Calculated properties

Crystal & Symmetry & Case & Method & Remark & Result \\
\hline
Si2N2O & Cmc21 & Al on Si's site next to B on Si's site, charge +1, spin 3/2, about C1 symmetry, nucleus: B with 1 O at 1.43 Å and 3 N at 1.54 to 1.66 Å, part of the defect, 1.59 Å from the atom with the most spin & r2SCAN on HSE06 geometries & the sign means little, as η is near 1 & nuclear quadrupole coupling constant of ¹¹B -0.84 MHz \\
BN & F$\bar{4}$3m & complex of substitutional O on the N site and the N vacancy, charge +1, spin 1/2, about Cs symmetry, nucleus: B with 3 N at 1.51 to 1.52 Å, 2.49 Å from the atom with the most spin, mean of 2 alike & HSE06 & this charge is never the stable one & nuclear quadrupole coupling constant of ¹¹B 2.70 MHz; asymmetry of the EFG tensor 0.03; net spin within the atom's Voronoi cell 0.109 electrons; s-projected spin magnetization within the atom's PAW sphere 0.009 electrons; PAW-sphere p spin population of the atom 0.051 electrons \\
4H-CSi & - & complex of substitutional B on the Si site and substitutional Mg on the Si site, 4H polytype, charge -2, spin 1/2, on the quasi-cubic site of Si and the quasi-cubic site of Si, about C1 symmetry, nucleus: B with 4 C at 1.67 to 1.78 Å, part of the defect, 1.67 Å from the atom with the most spin & r2SCAN on HSE06 geometries & - & nuclear quadrupole coupling constant of ¹¹B -0.53 MHz; net spin within the atom's Voronoi cell -0.010 electrons \\